First-principles data

We ran r2SCAN+rVV10 on C₁₁H₈Cl₂N₂OS (P1̄, no. 2) and found that its nearest neighbours (H–N) is 1.04 Å, its nearest neighbours (C–H) is 1.08 Å, its nearest neighbours (C–O) is 1.23 Å, its nearest neighbours (C–N) is 1.31 Å, its nearest neighbours (C–C) is 1.36 Å and its nearest neighbours (C–S) is 1.72 Å.